Relaxed structures from a DFT study of the gas-phase protolysis GaF3 + (CH3)2NNH2 → Ga(CH3N(CH3)NH)F2 + HF

They can include metastable forms and fragments. Learned potentials proposed many of the starting structures.

A free molecule (2 C, 2 F, 1 Ga, 7 H and 2 N atoms, singlet), relaxed in ωB97X-D3(BJ):
14
pbc="F F F"
Ga -0.521 -1.98 -1.351
C 1.372 0.475 0.774
H 1.431 0.729 1.843
H 2.056 -0.362 0.573
H 1.707 1.355 0.183
N 0.011 0.077 0.445
C -0.957 1.118 0.754
H -0.896 1.368 1.824
H -1.97 0.75 0.536
H -0.782 2.043 0.164
N -0.083 -0.3 -0.907
H 0.131 0.429 -1.581
F -0.885 -3.255 -0.225
F -0.615 -2.448 -3.033

The reactants' complex (2 C, 3 F, 1 Ga, 8 H and 2 N atoms, singlet), relaxed in ωB97X-D3(BJ):
16
pbc="F F F"
Ga -0.195 -1.754 -0.29
F -1.436 -2.202 0.879
F -0.654 -1.744 -2
F 1.456 -2.313 0.024
C 0.551 0.506 1.354
H 1.468 -0.07 1.535
H 0.753 1.582 1.465
H -0.221 0.178 2.062
N 0.076 0.228 -0.015
C -1.164 0.971 -0.305
H -1.491 0.731 -1.326
H -0.98 2.052 -0.212
H -1.938 0.644 0.402
N 1.097 0.686 -0.942
H 1.91 0.096 -0.765
H 0.768 0.409 -1.867
